DFT results

FeAlGe [I4mm], neutral Fe vacancy (V_Fe), Fe-rich chemical potentials by DFT-r2SCAN -> E_form 1.54 eV
NaLa2Sb3SeI [C2/m] by r²SCAN+rVV10 -> G 26 GPa, Young's modulus E 66 GPa
Ba3Be2ZnSi3 [P-62m] by DFT-r2SCAN -> mass per unit volume 4.27 g/cm^3, decomposition energy ΔEd (compound minus competing phases) 79 meV per atom, atomisation energy per atom 3.56 eV/atom, total density of states (TDOS) at EF 0.21 per eV per atom
V3GaSi5 [P3121], (10-10) facet by DFT-r2SCAN -> surface energy per unit area 2.16 J/m2
Na2Pd3Pt3GeSi3 [Pm] by DFT-r2SCAN -> average volume per atom 16.8 Å3/atom
LiAl2TaW2N6 [Cmcm] by DFT-r2SCAN -> bulk elastic modulus 301 GPa
Tl2ZrSnS4 [C2/c] by r²SCAN+rVV10 -> mass per unit volume 6.23 g/cm^3, decomposition energy ΔEd (compound minus competing phases) 4 meV per atom, atomisation energy per atom 4.30 eV/atom
SiSBr2 [C2/c] by HSEsol -> calculated smallest valence-to-conduction band separation at the same k-point 4.51 eV, mass per unit volume 2.77 g/cm^3, decomposition energy ΔEd (compound minus competing phases) 11 meV per atom; vs measured: SiSBr2 (phase not stated): density = 2.945 g/cm³ (orthorhombic, X-ray density)
SrCa3Zr4O12 [R3] by DFT-r2SCAN -> G 78 GPa, Young's modulus E 201 GPa
Cu12Zn6Ge5TeSe24 [C2], temperature: 300 by Boltzmann equation in PET-MAD, on a structure that the potential relaxed and DFT didn't -> isotropic average of the lattice thermal conductivity κl at room temperature from MLP-based BTE calculations 1.84 W/mK, lattice thermal conductivity along the most conductive direction at room temperature from the Boltzmann transport equation with a machine-learned potential 2.01 W/mK, smallest principal value of the MLIP-based BTE lattice thermal conductivity tensor at room temperature 1.59 W/mK, κph anisotropy ratio (max/min, 300 K, MLFF + BTE) 1.26, direction-averaged LTC in the isotopically pure limit at room temperature (MLP-based phonon BTE) 1.86 W/mK, mean relative phonon linewidth at room temperature (BTE, machine-learning potential) 2.90 %
SrGdO2F [Pnma], (121) facet by DFT-r2SCAN -> surface energy per unit area 0.84 J/m2
BaGaAsO [Cmcm] by r²SCAN+rVV10 -> net spin moment 0.00 μB/atom
BaPbO2 [C2/c], (11-2) surface by DFT-r2SCAN -> r²SCAN adsorption energy E_ads of molecularly adsorbed H2 -0.07 eV
V5Mn2Ru [P4/mmm], (111) facet by DFT-r2SCAN -> work function 3.93 eV
Y3SiTe2 [C2/m], (100) facet by r²SCAN+rVV10 -> work function 3.27 eV
Ba7InV16O40(SeO3)8 [Pmn21] by DFT-r2SCAN -> average volume per atom 14.1 Å3/atom
Sb7Te [R-3m], (0001) surface by r²SCAN+rVV10 -> work function 4.30 eV
CsSeH [Pnna], (001) surface by DFT-r2SCAN -> E_vac − E_VBM (semilocal DFT) 4.39 eV, semilocal EA 0.95 eV
tetragonal barium titanium oxide by DFT-HSE06 -> Nv*K* (electrons, HSE06) 2.3, me* (HSE06, lightest direction) 0.46 m0, HSE06 conduction-band effective mass in the heavy-mass direction 9.45 m0, minimum vertical separation between the two lowest conduction bands near the CBM (HSE06) 0.45 eV, assured HSE06 conduction-band complexity factor 2.3, assured electron density-of-states effective mass (HSE06) 1.18 m0
Nb5Au2Zn [P4/mmm] by DFT-r2SCAN -> formation enthalpy 0.02 eV/atom
ZrTi2Ru3 [Cmmm] by DFT-r2SCAN -> formation enthalpy -0.76 eV/atom
Bi2MgTe4 [C2/m], neutral Mg vacancy (V_Mg), Mg-rich chemical potentials by r²SCAN+rVV10 -> E_form 3.14 eV
MnCr2N3 [P6322], (10-12) facet by DFT-r2SCAN -> surface energy per unit area 2.48 J/m2
Bi6Se [R-3m], (0001) surface by r²SCAN+D4 -> surface energy per unit area 0.19 J/m2
Mg15OsBr6Cl26 [R-3m] by r²SCAN+rVV10 -> average volume per atom 22.7 Å3/atom
WMo2Te6 [Cmcm] by optB86b-vdW -> net spin moment 0.00 μB/atom
K2MgSnO4 [I-4] by DFT-HSE06 -> net spin moment 0.00 μB/atom
Cm2MoO6 [P212121] by r²SCAN+U -> average volume per atom 13.7 Å3/atom
Ti2Co9Al [P4/mmm] by DFT-r2SCAN -> bulk elastic modulus 183 GPa
TlCa4GdTh3Br23 [Pm] by r²SCAN+rVV10 -> formation enthalpy -1.97 eV/atom
metavanadic acid (VO2(OH)) [P21/c] by r²SCAN+U+rVV10 -> bulk elastic modulus 41 GPa
Sr2Bi2O5 [Pnma] by DFT-HSE06 -> calculated band gap 3.18 eV